Task: estimate the r²SCAN result for triclinic ordered HfGe0.125Si0.875 (P-1).
Answer: net magnetization 0.0 μ_B/atom

Task: estimate the HSE result for Ga2V3O8 (Cmce).
Answer: theoretical bandgap 1.0 eV

Q: What does r²SCAN give for Na2TiGeO5 (P4/nmm)?
A: The net magnetization is 0.0 μ_B/atom.

When Pd3Si (Pnma) is measured, the formation enthalpy is -253 kJ/mol (298 K).
Task: estimate the r²SCAN result for Pd3Si (Pnma) (no spin).
Answer: formation energy -0.6 eV/atom

Task: estimate the RPBE result for tetragonal Ru2 Si1 W1(1 0 2) surface (P4/mmm).
Answer: RPBE-calculated hydrogen adsorption energy ΔE_H* -0.81 eV, energy of adsorption of CO (GGA-RPBE) -1.786 eV and H adsorption energy minus CO adsorption energy (RPBE) 0.98 eV

Q: What does HSEsol give for cubic ordered Tl6Mg0.75Cd0.25Cl8 (Pm-3m)?
A: The formation energy is -1.2 eV/atom.

Q: What does HSE06 with spin-orbit coupling where it matters, averaged at 300 K, over all directions give for defect chalcopyrite zinc gallium selenide?
A: The ⟨mh*⟩ (HSE06) is 0.80 m_e.

Q: What does r2SCAN+U give for rhombohedral Mn1 O4 Si1 Zn1 (R-3)?
A: The shear modulus G is 28 GPa and the Young's modulus is 76 GPa.

Q: What does r²SCAN give for AuBe8Sn3Si4As16 (I-4)?
A: The net magnetization is 0.0 μ_B/atom.

Task: estimate the the study of a defect (r2SCAN, against HSE06's band edges, with one trapped carrier's self-interaction removed) result for the point defect Ca_In in rhombohedral indium gallium zinc oxide (ZnInGaO4) (R3m).
Answer: defect formation energy at mid-gap under the most favorable growth conditions 1.20 eV

Q: What does r²SCAN give for the (100) surface of rock-salt BaO (Fm-3m) (on: cation) (remark: with the H2O and NH3 split)?
A: The adsorption energy difference (H2O minus NH3) at a metal or metalloid cation site is -0.90 eV.

Task: estimate the G0W0 with spin-orbit coupling result for tetragonal Al1 B1 Cd1 O4 (I-4).
Answer: theoretical bandgap 6.0 eV

Task: estimate the r²SCAN result for tetragonal B1 Ce1 Ir2 (I41/amd) (remark: with spin-orbit coupling).
Answer: E_hull (compound itself excluded from the hull) 45 meV per atom

Q: What does r2SCAN+U give for rhombohedral Mn3 O6 W1 (R3)?
A: The bulk modulus is 144 GPa.

Task: estimate the r²SCAN result for monoclinic La1 Ni1 O6 Ru1 Sr1(1 1 0) surface (Cm) (remark: may be polar).
Answer: surface formation energy 1.3 J/m²

Q: What does the study of a defect (r2SCAN, against HSE06's band edges, with one trapped carrier's self-interaction removed) give for Pt on Ga's site in beta-Ga2O3 (C2/m)?
A: The defect formation energy at mid-gap under the most favorable growth conditions is 0.24 eV.